With HSE06 on r2SCAN geometries, we obtain for a Ga atom (bonded to 4 O; 3.61 Å from the defect) at an O vacancy with one H 3.8 Å away (charge -1; as H on metal; the missing O was bonded to 2 Ga and 1 Zn; the metals nearest to the vacant site are Zn at 1.7 Å, Ga at 1.8 Å, Zn at 2.1 Å, Zn at 2.4 Å and Zn at 2.8 Å) in amorphous Ga-Zn-O with Ga:Zn = 1:2 (remark: such values missed their lab check; a learned potential made the glass; metals trap two of the electrons, and in HSE06 such forms are almost never as stable as charge +1) a quadrupole coupling C_Q of ⁷¹Ga of -12.0 MHz.

With r2SCAN, we obtain for a Ga atom (with a share of the trapped electrons; neighbours O at 1.88, 1.88 and 1.90 Å; nearest metal Zn at 2.49 Å; 1.61 Å from the defect) at an O vacancy with one H 3.6 Å away (charge -1; as H on metal; the missing O was bonded to 1 Ga and 3 Zn; the metals nearest to the vacant site are Zn at 1.2 Å, Ga at 1.6 Å, Zn at 2.4 Å, Ga at 3.0 Å and Ga at 3.5 Å) in amorphous multicomponent oxide with In, Ga and Zn cations in a mole ratio of 1:3:2 (remark: such values missed their lab check; a learned potential made the glass; metals trap two of the electrons, and in HSE06 such forms are almost never as stable as charge +1; the sign means little, as η is near 1) a quadrupole coupling C_Q of ⁷¹Ga of 17.2 MHz and a field-gradient asymmetry η of 0.86.

Calculations on a Ga atom (with a share of the trapped electrons; neighbours O at 1.88, 1.90 and 1.95 Å; nearest metal In at 2.61 Å; 2.33 Å from the defect) at interstitial H (charge -1; as a hydroxyl; nearest metals Ga at 2.3 Å, In at 2.4 Å, Ga at 2.6 Å, In at 2.6 Å and In at 3.4 Å) in amorphous In-Ga-O with In:Ga = 3:1 with r2SCAN (remark: such values missed their lab check; a learned potential made the glass; it may ionize in a larger cell; metals trap two of the electrons, and in HSE06 such forms are almost never as stable as charge +1; the sign means little, as η is near 1) yield a quadrupole coupling C_Q of ⁷¹Ga of 16.4 MHz and a field-gradient asymmetry η of 0.87.

Calculations on a Ga atom (bonded to 5 O at 1.85 to 2.07 Å) in amorphous multicomponent oxide with In, Ga and Zn cations in a mole ratio of 3:2:1 (melt-quench model no. 7, without defects) with HSE06 on r2SCAN geometries (remark: such values missed their lab check; a learned potential made the glass) yield a quadrupole coupling C_Q of ⁷¹Ga of -28.0 MHz.

Calculations on a Ga atom (bonded to 4 O at 1.84 to 1.89 Å) (the lower in coupling of 2 such) in amorphous Ga-Zn-O with Ga:Zn = 2:1 (melt-quench model no. 5, without defects) with r2SCAN (remark: such values missed their lab check; a learned potential made the glass) yield a quadrupole coupling C_Q of ⁷¹Ga of -16.5 MHz and a field-gradient asymmetry η of 0.88.

With HSE06 on r2SCAN geometries, we obtain for a Ga atom (bonded to 4 O; 3.90 Å from the defect) at an O vacancy holding one H (charge +1; as H on metal; the missing O was bonded to 3 Ga; nearest metals Ga at 2.0 Å, Ga at 2.0 Å, Ga at 2.2 Å, Ga at 3.1 Å and Ga at 3.3 Å) in amorphous Ga2O3 (remark: such values missed their lab check; a learned potential made the glass) a quadrupole coupling C_Q of ⁷¹Ga of -20.6 MHz.

Calculations on a Ga atom (bonded to 4 O; to 5 O without the defect; 2.38 Å from the defect) at interstitial H (charge +1; as a hydroxyl; nearest metals Zn at 2.4 Å, Ga at 2.4 Å, In at 2.6 Å, In at 2.6 Å and In at 2.7 Å) in amorphous multicomponent oxide with In, Ga and Zn cations in a mole ratio of 1:2:1 with r2SCAN (remark: such values missed their lab check; a learned potential made the glass) yield a quadrupole coupling C_Q of ⁷¹Ga of 16.4 MHz and a field-gradient asymmetry η of 0.22.

Calculations on a Ga atom (bonded to 4 O at 1.84 to 1.90 Å) in amorphous In-Ga oxide (In:Ga = 1:2) (defect-free, quenched sample 7) with HSE06 on r2SCAN geometries (remark: such values missed their lab check; a learned potential made the glass) yield a quadrupole coupling C_Q of ⁷¹Ga of -16.1 MHz.